* monoclinic BaCaB2O5 (C2): SevenNet-0 (machine-learned potential) ΔHf -2.81 eV atom⁻¹
* orthorhombic Ta3MoGeP3 (Amm2): PET-OMAD-S (machine-learned potential) ΔHf -0.77 eV atom⁻¹